Simulation summary

## parallel-plate capacitor of wurtzite-type Al0.67Sc0.33N(0001) with both Pt(111) plates grounded, 8 cation planes thick, ordered alloy with zigzag chains of the rarer cation, fcc Pt strained to fit the film, abrupt single-domain model, with 1/3 N removed for each outermost cation at its top interface, polarized toward the top interface
PBEsol on r2SCAN+rVV10 geometries results
remark: not checked against measurements; a band edge may be pinned at the Fermi level
out-of-plane electric field in the film (negative when opposite to the polarization): -6.8 MV/cm

## parallel-plate capacitor of wurtzite-type Al0.67Sc0.33N(0001) with both W(110) plates grounded, 6 cation layers thick, ordered alloy with zigzag minority-cation chains, bcc W strained to match the film, abrupt interfaces, single domain
RPBE on r2SCAN+rVV10 geometries results
remark: not checked against measurements; the film is so thin that its interfaces distort its middle
out-of-plane electric field in the film (negative when opposite to the polarization): 4.7 MV/cm

## zero-bias MIM junction of FE Hf0.5Zr0.5O2(001) (Pca2_1) with W(110) on both sides, 8 cation planes thick, ordered alloy, bcc W strained to fit the film, abrupt single-domain model, polarization counted from cubic fluorite, with 1/2 O added and 1/2 H added for each outermost cation at its top interface, polarized toward the top interface
RPBE on r2SCAN+rVV10 geometries results
remark: not checked against measurements
out-of-plane electric field in the film (negative when opposite to the polarization): 0.5 MV/cm

## parallel-plate capacitor of wurtzite-type Al0.75Sc0.25N(0001) with both Ni(111) plates grounded, 8 cation layers thick, ordered alloy with minority cations in zigzag chains, fcc Ni strained to match the film, abrupt interfaces, single domain
r2SCAN+rVV10 results
remark: not checked against measurements
out-of-plane electric field in the film (negative when opposite to the polarization): 1.6 MV/cm